Computed values

Calculations on the (H_{i}–F_{i}) defect complex in monoclinic hafnium(IV) oxide (space group P21/c) (spin magnetic moments of 1 and 0 μB in charge states +1 and 0, respectively) with HISS (remark: such values missed their lab check) yield a relaxation energy (charge +1, from the geometry of charge 0) of 1.60 eV, a Huang Rhys factor (charge +1, from the geometry of charge 0) of 50, an effective phonon energy (charge +1, along the +1/0 configuration coordinate) of 28 meV, a relaxation energy (charge 0, from the geometry of charge +1) of 1.79 eV, a Huang Rhys factor (charge 0, from the geometry of charge +1) of 53 and an effective phonon energy (charge 0, along the +1/0 configuration coordinate) of 31 meV.
Calculations on the (Pt_{Si}–Ga_{Si}) defect complex in diamond cubic elemental silicon (spin magnetic moments of 1 and 0 μB in charge states 0 and -1, respectively) with r²SCAN (remark: the spin is unsure; such values missed their lab check) yield a relaxation energy (charge 0, from the geometry of charge -1) of 0.15 eV, a Huang Rhys factor (charge 0, from the geometry of charge -1) of 11, an effective phonon energy (charge 0, along the 0/-1 configuration coordinate) of 13 meV, a relaxation energy (charge -1, from the geometry of charge 0) of 0.14 eV, a Huang Rhys factor (charge -1, from the geometry of charge 0) of 11 and an effective phonon energy (charge -1, along the 0/-1 configuration coordinate) of 13 meV.
With DD-r²SCAN, we obtain for the Be_{Si} defect in alpha-quartz silicon(IV) oxide (space group P3221) (spin magnetic moments of 0 and 1 μB in charge states 0 and -1, respectively) (remark: the spin is unsure; a lower electronic state was found; such values missed their lab check) a relaxation energy (charge 0, from the geometry of charge -1) of 3.67 eV and a relaxation energy (charge -1, from the geometry of charge 0) of 5.42 eV.
With HISS, we obtain for the Sb_{N} defect in β-trisilicon tetranitride (space group P63/m) (3-fold Si-coordinated N site, mean distance 1.74 Å, total magnetic moment 1 μB for q = -1 and 0 μB for q = -2, metastable configuration for q = -2) (remark: it has rearranged away from the named sites; one charge is never the lowest (negative U); such values missed their lab check) a relaxation energy (charge -1, from the geometry of charge -2) of 1.75 eV, a Huang Rhys factor (charge -1, from the geometry of charge -2) of 31, an effective phonon energy (charge -1, along the -1/-2 configuration coordinate) of 53 meV, a relaxation energy (charge -2, from the geometry of charge -1) of 1.53 eV, a Huang Rhys factor (charge -2, from the geometry of charge -1) of 23 and an effective phonon energy (charge -2, along the -1/-2 configuration coordinate) of 61 meV.
Calculations on the W_{Ga} defect in wurtzite gallium mononitride (space group P63mc) (spin magnetic moments of 0 and 1 μB in charge states +3 and +2, respectively) with HSE06 (remark: such values missed their lab check) yield a relaxation energy (charge +3, from the geometry of charge +2) of 0.66 eV, a Huang Rhys factor (charge +3, from the geometry of charge +2) of 12, an effective phonon energy (charge +3, along the +3/+2 configuration coordinate) of 47 meV, a relaxation energy (charge +2, from the geometry of charge +3) of 0.63 eV, a Huang Rhys factor (charge +2, from the geometry of charge +3) of 12 and an effective phonon energy (charge +2, along the +3/+2 configuration coordinate) of 46 meV.